DFT (r2SCAN) run on Sc2IrO6 [P42/mnm] finished: V/N = 12 A^3/atom
r2SCAN+rVV10 run on tetragonal Ba₂HI₂F [#115], T = 300 K finished: 50% quantile of the κ_L-weighted phonon frequency distribution = 51 cm^-1, 90% quantile of the κ_L-weighted phonon frequency distribution = 84 cm^-1
r2SCAN and HSE06 run on triclinic Bi₂Cu₅B₄O₁₄ [#2] finished: static dielectric constant ε_0 = 10
r2SCAN+rVV10 run on orthorhombic SrSn₂S₄ [#62] (remark: has imaginary modes; without LO-TO splitting) finished: ω_max(Γ) = 366 cm^-1
r2SCAN with spin–orbit coupling run on Ruddlesden–Popper Cs2SnI2Cl2 [I4/mmm], holes finished: Seebeck coefficient (1e+18 cm⁻³ doping, 900 K) = 526 μV/K, Seebeck coefficient (1e+19 cm⁻³ doping, 900 K) = 328 μV/K, Seebeck coefficient (1e+20 cm⁻³ doping, 900 K) = 136 μV/K
DFT (r2SCAN) run on orthorhombic BeGeAsP [#24] finished: elastic constant C11 = 148 GPa, elastic constant C12 = 53.0 GPa, elastic constant C13 = 51.4 GPa, elastic constant C22 = 147 GPa, elastic constant C23 = 50.6 GPa, elastic constant C33 = 151 GPa
r2SCAN+rVV10 run on monoclinic Pt₂SnSe₆ [#12], T = 600 K finished: median phonon group velocity (heat-carrying modes, minimum-κ direction) = 0.98 km/s, median lifetime of heat-carrying phonons along the direction of lowest thermal conductivity = 42 ps
DFT (r2SCAN) run on orthorhombic PdTiO₄ [#65], T = 300 K finished: median phonon group velocity (heat-carrying modes, minimum-κ direction) = 3.0 km/s, median lifetime of heat-carrying phonons along the direction of lowest thermal conductivity = 7.8 ps